| crystal | system | functional | remark | result |
|---|---|---|---|---|
| amorphous InGaZnO₄ surface with 6.9 OH groups per nm² | band of the antisymmetric deformation of CH3 bonded to C (6 modes per cell) at the reacting site before the step O-H* + O-SiH2(NHtBu)* → (O)2SiH2* + tBuNH2 (earlier: SiH2(NHtBu)2 binds at O-H and loses NHtBu as tBuNH2), slab model with a cell area of 1.2 nm² | r2SCAN+rVV10 | not checked against measurements; one small patch, and a learned potential made the glass | per-cell infrared absorption intensity for light polarized normal to the surface 11 km/mol |
| Zn₂SnO₄ (P₄₁₂₂) with 12.5% of the Zn sites occupied by In (3.1×10²¹ cm⁻³) | periodic supercell, dopant charge state q = 0, site next to 4 O, undoped r2SCAN cell parameters, site point group 2, SOC not included | DFT (r2SCAN) | the same calculation in HSE06 missed its lab check; another form is close in energy, and other methods may prefer it; the Fermi level is uncertain | Fermi level relative to the valence band maximum 3.618 eV; energy upshift ΔE of the fundamental absorption edge 1.612 eV |